Simulation summary

According to SevenNet-0 (machine-learned potential), W_Te^0 in NbWS2Te2 (P-6m2, no. 187) (vs. pure elements, 24 atoms/cell) (remark: doubtful: it includes the strain energy of another functional's geometry) has a ΔE_f of 2.89 eV. According to LDA, the (100) surface plane of In2AlAs3 (indium aluminum arsenide) (I-4m2, no. 119) (4.2 Å slab) has an E_vac − E_CBM of 3.89 eV. At the HSE06@PBE level, a 2D form of Sb6SSe4Te4 (Cm, no. 8) (2 layers thick) (remark: doubtful) shows an E_vac − E_CBM of 4.70 eV. At the r2SCAN level, the (311) surface plane of magnesium (Fm-3m, no. 225) (5.4 Å slab) shows a vacuum work function of 3.76 eV. In the lab, Mg (P63/mmc) shows a work function of 3.7 eV (in vacuum).